DFT results

cubic Co1 Ir1 Mn6 N2 (space group Fm-3m, #225) / PW91 / N(E) within ~0.2 eV of EF 1.194 states/eV per atom / spin polarization P close to the Fermi level 11.93 % / largest on-site spin moment 1.889 Bohr magnetons
trigonal Fe2 Se1 Te1 (space group P3m1, #156) / revPBE / N(E) within ~0.2 eV of EF 1.207 states/eV per atom / mean carrier speed at the Fermi energy 1.179 10⁵ m/s / largest on-site spin moment 2.866 Bohr magnetons
trigonal Ga2 N1 P1 (space group P-3m1, #164) / r²SCAN / N(E) within ~0.2 eV of EF 0.270 states/eV per atom
CaMgCuO3 (space group Imm2) / RPBE+D3 / N(E) within ~0.2 eV of EF 0.119 states/eV per atom
cubic Ag1 F6 K2 Mn1 (space group Fm-3m, #225) / SCAN / N(E) within ~0.2 eV of EF 0.194 states/eV per atom / spin polarization P close to the Fermi level 100 % / largest on-site spin moment 3.889 Bohr magnetons
tetragonal Al1 Ni6 Ru1 (space group P4/mmm, #123), -0.8% uniaxial strain parallel to [110] / GGA-PBE / N(E) within ~0.2 eV of EF 1.085 states/eV per atom / spin polarization P close to the Fermi level -19.23 % / largest on-site spin moment 1.289 Bohr magnetons / strain energy per atom 0.338 meV atom⁻¹ / σ (uniaxial, tension positive) -1.030 GPa
trigonal As1 In2 N1 (space group P3m1, #156), -0.5% (0001) biaxial strain / GGA-PBEsol / N(E) within ~0.2 eV of EF 0.198 states/eV per atom / strain energy per atom 0.495 meV atom⁻¹ / mean in-plane stress σ∥ (positive = tensile) -0.667 GPa
rhombohedral Au1 Pt1 (space group R-3m, #166) / WC / N(E) within ~0.2 eV of EF 0.612 states/eV per atom / mean carrier speed at the Fermi energy 6.168 10⁵ m/s
LiAg2Ga (space group Fm-3m) / PBEsol+D3(BJ) / N(E) within ~0.2 eV of EF 0.281 states/eV per atom / mean carrier speed at the Fermi energy 11.81 10⁵ m/s
tetragonal As2 La1 Rh2 (space group P4/nmm, #129), +1.5% (001) biaxial strain / r²SCAN / N(E) within ~0.2 eV of EF 0.713 states/eV per atom / strain energy per atom 4.253 meV atom⁻¹ / mean in-plane stress σ∥ (positive = tensile) 2.274 GPa
Cu2MnSn (space group Cmcm), -1.5% biaxial strain in the (100) plane / r²SCAN / N(E) within ~0.2 eV of EF 0.397 states/eV per atom / spin polarization P close to the Fermi level -32.15 % / largest on-site spin moment 3.874 Bohr magnetons / strain energy per atom 4.017 meV atom⁻¹ / mean in-plane stress σ∥ (positive = tensile) -2.740 GPa [experiment: unstrained Cu2MnSn (Heusler, Fm-3m): ordered moment 4.1 μB (for Mn)]
rhombohedral B1 Ge2 Nb1 (space group R3m, #160) / revTPSS / N(E) within ~0.2 eV of EF 0.331 states/eV per atom / mean carrier speed at the Fermi energy 6.580 10⁵ m/s
Co2PdPtNi2 (space group P3m1) / GGA-PBE / N(E) within ~0.2 eV of EF 1.177 states/eV per atom / spin polarization P close to the Fermi level -72.43 % / largest on-site spin moment 1.819 Bohr magnetons
cubic BaFeO3 (space group Pm-3m, #221) / r²SCAN / N(E) within ~0.2 eV of EF 0.131 states/eV per atom / spin polarization P close to the Fermi level 71.12 % / largest on-site spin moment 3.454 Bohr magnetons
rhombohedral Co3 Cu1 Ta1 W1 (space group R3m, #160), +1% (0001) biaxial strain / GGA-PBEsol / N(E) within ~0.2 eV of EF 1.285 states/eV per atom
hexagonal As1 Ni2 Sb1 (space group P-6m2, #187) / PBEsol+SOC / N(E) within ~0.2 eV of EF 0.528 states/eV per atom / mean carrier speed at the Fermi energy 5.661 10⁵ m/s
cubic Br2 Sc1 (space group Fm-3m, #225) / revPBE / N(E) within ~0.2 eV of EF 1.909 states/eV per atom / mean carrier speed at the Fermi energy 1.270 10⁵ m/s
orthorhombic Fe2 Ni1 (space group Cmme, #67) / r²SCAN / N(E) within ~0.2 eV of EF 0.797 states/eV per atom / spin polarization P close to the Fermi level -67.02 % / largest on-site spin moment 2.802 Bohr magnetons
trigonal N1 W2 (space group P-31m, #162) / optB88-vdW (remark: doubtful) / N(E) within ~0.2 eV of EF 0.541 states/eV per atom
orthorhombic Ag3 Hg2 Zr3 (space group Pmm2, #25) / r2SCAN+D3(BJ) / N(E) within ~0.2 eV of EF 0.548 states/eV per atom
monoclinic Cu3 Ni3 Sn2 (space group Pm, #6) / r²SCAN / N(E) within ~0.2 eV of EF 0.484 states/eV per atom
trigonal Mo1 S2 Se2 V1 (space group P3m1, #156) / GGA-PBE / N(E) within ~0.2 eV of EF 0.294 states/eV per atom / spin polarization P close to the Fermi level -37.75 % / largest on-site spin moment 0.697 Bohr magnetons
tetragonal Fe1 Mn1 (space group P4/nmm, #129), under biaxial strain of +1.5% in the (001) plane, other dimensions fixed / LDA / N(E) within ~0.2 eV of EF 1.477 states/eV per atom / mean carrier speed at the Fermi energy 1.794 10⁵ m/s / spin polarization P close to the Fermi level 46.29 % / largest on-site spin moment 2.120 Bohr magnetons
VSiC2 (space group P63mc), on the lattice of TaSiC2 / r²SCAN / N(E) within ~0.2 eV of EF 0.543 states/eV per atom